DFT results

AgAl [P2/m]; r2SCAN+SOC; average DOS within approximately ±0.2 eV of the Fermi level: 0.319 states/eV per atom